DFT results

At the SOGGA level, the (0001) surface plane of Zr3NO (space group No. 148) (15.6 Å film) shows a workfunction of 4.1 eV. At the BEEF-vdW level, Ni_Ge⁰ in SrNi2Ge (space group No. 194) (32-atom cell, from the pure elements) (remark: doubtful: it includes the strain energy of another functional's geometry) shows an energy of formation of 1.3 eV. At the r2SCAN+rVV10 level, Cr substituting for Nb in NbS (space group P3m1) (1 in 18) shows a substitution energy E_sub of 0.7 eV. At the DFT-r2SCAN level, a (001) thin film of Ag2Cu3Al (about 13 Å thick (on the ordered crystal's own axes)) shows a density of states within about 0.2 eV of the Fermi energy of 0.275 states/eV per atom. At the BEEF-vdW level, a sheet of PtNb2Se6 (space group C2/m) (1 layer) shows a density of states within about 0.2 eV of the Fermi energy of 0.206 states/eV per atom. At the r2SCAN+SOC level, Zr_Ti in Ti2Ni3Si4 (space group No. 14) (1 in 8) (remark: doubtful: it includes the strain energy of another functional's geometry) shows a substitution energy E_sub of -0.3 eV. At the DFT-PBEsol level, Mg_Na (5-fold site) in sodium manganese pyrophosphate (space group No. 2) (1 in 8) (remark: doubtful: the moment doesn't fit the electron count, so bands are partly filled on this k-mesh) shows a M_tot per cell of 19.17 Bohr magnetons and a maximum local spin moment of 4.219 Bohr magnetons. According to DFT-HSE06, Lu substituting for La in LaCN2F (space group Cmcm) (1 in 6) has a calculated max. energy gap near EF of 3.975 eV and a calculated occupied-unoccupied gap of 3.975 eV. According to DFT-PBEsol, NbMo2Pt2Si6 (space group No. 8) has a mean atomic volume of 14 Å³ per atom. According to r2SCAN+D3(BJ), Ir_Al in copper aluminate spinel (25% Ir) (remark: doubtful: the cells may differ in a second way, such as a distortion that only some of them made, so their differences needn't come from the stated change) has a density of states within about 0.4 eV of the Fermi energy of 0.342 states/eV per atom. According to r2SCAN+SOC, Zr2AuAg (space group No. 99) has a heat of formation of -0.4 eV atom⁻¹. At the DFT-HSE06 level, the (110) surface plane of Ni2AgAl3 (space group No. 123) (4.1 Å film) (remark: doubtful) shows a workfunction of 4.5 eV. At the AM05 level, the (110) surface plane of MgRuRhSi (space group No. 216) (10.5 Å film) shows a density of states within about 0.2 eV of the Fermi energy of 0.516 states/eV per atom. At the DFT-PBEsol level, PtPdNi2 (space group No. 160) shows a density of states within about 0.2 eV of the Fermi energy of 1.602 states/eV per atom, a ⟨vF⟩ of 2.427 10⁵ m/s, a spin polarisation of the electronic states near the Fermi level of -73.84 %, a polycrystalline shear modulus in the Voigt-Reuss-Hill approximation of 87.79 GPa, a polycrystalline Young's modulus (Hill) of 233.6 GPa and a stiffness matrix element C11 of 368.0 GPa. At the r2SCAN+SOC level, Ti2WGe2 (space group P4/mbm) shows a density of states within about 0.4 eV of the Fermi energy of 0.398 states/eV per atom. According to DFT-PBEsol, W_Zr in HfZrNi2Ge4 (space group No. 99) (1 in 4) has a substitution energy E_sub of 2.6 eV.